Formula; Symmetry; Functional; Result
MgCoGe; P4/nmm, tetragonal; vdW-DF2; "second-order elastic constant C33 145.2 GPa; second-order elastic constant C44 30.42 GPa; Poisson's ratio (Voigt–Reuss–Hill average) 0.298; isotropic aggregate V_P 4.982 km/s; v_t (polycrystal) 2.671 km/s; Θ_D (elastic) 348.3 K"
1T-titanium disulfide; -; vdW-DF2; "second-order elastic constant C33 35.95 GPa; second-order elastic constant C44 7.75 GPa; Poisson's ratio (Voigt–Reuss–Hill average) 0.247"